Calculated properties

We ran harmonic transition-state theory on RPBE//rev-vdW-DF2 on the reaction RuOF4* + AlH3* → AlH3F* + RuOF3* on Ru(0001) and found that its log10 of the forward rate constant in s⁻¹ (200 °C, per site at unit coverages) is 8.9, its log10 of the forward rate constant in s⁻¹ (300 °C, per site at unit coverages) is 9.5, its log10 of the forward rate constant in s⁻¹ (400 °C, per site at unit coverages) is 9.8 and its log10 of the backward rate constant in s⁻¹ (300 °C, per site at unit coverages) is -13.6.
When the Langmuir–Hinshelwood step MoBr₄* + BH₂* → MoBr₃* + BH₂Br* on Mo(110) is calculated with harmonic transition-state theory on optB88-vdW//rev-vdW-DF2 (remark: the same calculation in rev-vdW-DF2 missed its lab check on barriers; only an estimate, as no saddle converged; a reactant or product has no intact minimum; further bonds break past the saddle), the log10 of the forward rate constant in s⁻¹ (200 °C, per site at unit coverages) is 3.8, the log10 of the forward rate constant in s⁻¹ (300 °C, per site at unit coverages) is 5.1 and the log10 of the forward rate constant in s⁻¹ (400 °C, per site at unit coverages) is 6.1.